HSE06 gives Cl replacing N (ClN) in AlN (μ$_{i}$ = μ$_{i}$(pure element) for every species) (remark: not checked against measurements) a formation energy with the Fermi level at midgap of 3.66 eV, a stable charge state q at midgap E$_{F}$ of 2 e and a formation energy E$_{f}$ of the defect with charge +2 for a Fermi level at the top of the valence band of -1.94 eV.
rev-vdW-DF2 with HSE06 band edges gives C replacing P (CP) in zincblende BP (μ$_{i}$ = μ$_{i}$(pure element) for every species) (remark: not checked against measurements) a formation energy with the Fermi level at midgap of 1.81 eV and a stable charge state q at midgap E$_{F}$ of -1 e.
r2SCAN with HSE06 band edges gives a H interstitial ($\mathrm{H_{i}}$) in sellaite (MgF$_{2}$) (μ$_{i}$ = μ$_{i}$(pure element) for every species) (remark: not checked against measurements) a formation energy with the Fermi level at midgap of 1.11 eV and a stable charge state q at midgap E$_{F}$ of 1 e.
rev-vdW-DF2 with HSE06 band edges predicts that Ba replacing In (BaIn) in InAs (μ$_{i}$ = μ$_{i}$(pure element) for every species) (remark: not converged with the cell's size; not checked against measurements) has a formation energy with the Fermi level at midgap of 0.05 eV and a stable charge state q at midgap E$_{F}$ of 1 e.
r2SCAN+rVV10 with HSE06 band edges predicts that C replacing Se (CSe) in 2H-MoSe$_{2}$ (P6$_{3}$/mmc, #194) (μ$_{i}$ = μ$_{i}$(pure element) for every species) (remark: not checked against measurements) has a formation energy with the Fermi level at midgap of 3.36 eV and a stable charge state q at midgap E$_{F}$ of 0.00 e.
rev-vdW-DF2 with HSE06 band edges predicts that Ge replacing Al (GeAl) in zincblende AlP (μ$_{i}$ = μ$_{i}$(pure element) for every species) (remark: not checked against measurements) has a formation energy with the Fermi level at midgap of 1.28 eV and a stable charge state q at midgap E$_{F}$ of 1 e.
HSE06 gives Mn on Ga's site in β-Ga2O3 (C2/m) (on the 4i site with 6 O neighbours at a mean 2.00 Å, with the pure elements as reservoirs) (remark: a hybrid suits this metal reservoir poorly; not checked against measurements) a formation energy with the Fermi level at midgap of -0.14 eV, a stable charge state q at midgap E$_{F}$ of 1 e, a formation energy E$_{f}$ of the defect with charge +2 for a Fermi level at the top of the valence band of -2.44 eV, a formation energy E$_{f}$ of the defect with charge +1 for a Fermi level at the top of the valence band of -2.25 eV, a formation energy E$_{f}$ of the defect with charge 0 for a Fermi level at the top of the valence band of -0.10 eV and a formation energy E$_{f}$ of the defect with charge -1 for a Fermi level at the top of the valence band of 3.29 eV.
HSE06 predicts that Ta replacing Al (TaAl) in YAG (Y$_{3}$Al$_{5}$O$_{12}$) (Ia-3d, #230) (site 16a, first shell 6 × O at 1.92 Å on average, μ$_{i}$ = μ$_{i}$(elemental)) (remark: a hybrid suits this metal reservoir poorly; not checked against measurements) has a formation energy with the Fermi level at midgap of 0.31 eV, a stable charge state q at midgap E$_{F}$ of 2 e, a formation energy E$_{f}$ of the defect with charge +2 for a Fermi level at the top of the valence band of -5.98 eV, a formation energy E$_{f}$ of the defect with charge +1 for a Fermi level at the top of the valence band of -1.35 eV, a formation energy E$_{f}$ of the defect with charge 0 for a Fermi level at the top of the valence band of 4.19 eV and a formation energy E$_{f}$ of the defect with charge -1 for a Fermi level at the top of the valence band of 10.02 eV.
HSE06 gives Li on Hf's site in HfO2 (Pca21) (with the pure elements as reservoirs) (remark: a hybrid suits this metal reservoir poorly; not checked against measurements) a formation energy with the Fermi level at midgap of 6.46 eV, a stable charge state q at midgap E$_{F}$ of -3 e, a formation energy E$_{f}$ of the defect with charge +1 for a Fermi level at the top of the valence band of 9.85 eV, a formation energy E$_{f}$ of the defect with charge 0 for a Fermi level at the top of the valence band of 10.91 eV, a formation energy E$_{f}$ of the defect with charge -1 for a Fermi level at the top of the valence band of 12.02 eV and a formation energy E$_{f}$ of the defect with charge -3 for a Fermi level at the top of the valence band of 15.57 eV.
HSE06 gives Ce replacing Ti (CeTi) in anatase TiO$_{2}$ (μ$_{i}$ = μ$_{i}$(pure element) for every species) (remark: a hybrid suits this metal reservoir poorly; not checked against measurements) a formation energy with the Fermi level at midgap of 0.18 eV, a stable charge state q at midgap E$_{F}$ of 0.00 e, a formation energy E$_{f}$ of the defect with charge +4 for a Fermi level at the top of the valence band of -3.03 eV, a formation energy E$_{f}$ of the defect with charge +3 for a Fermi level at the top of the valence band of -2.77 eV, a formation energy E$_{f}$ of the defect with charge +2 for a Fermi level at the top of the valence band of -1.97 eV and a formation energy E$_{f}$ of the defect with charge 0 for a Fermi level at the top of the valence band of 0.18 eV.
r2SCAN with HSE06 band edges predicts that Cu replacing Li (CuLi) in ferroelectric LiNbO$_{3}$ (μ$_{i}$ = μ$_{i}$(pure element) for every species) (remark: not checked against measurements) has a formation energy with the Fermi level at midgap of 3.00 eV and a stable charge state q at midgap E$_{F}$ of 1 e.
rev-vdW-DF2 with HSE06 band edges gives As replacing O (AsO) in cuprite Cu$_{2}$O (μ$_{i}$ = μ$_{i}$(pure element) for every species) (remark: not converged with the cell's size; not checked against measurements) a formation energy with the Fermi level at midgap of 3.12 eV and a stable charge state q at midgap E$_{F}$ of 0.00 e.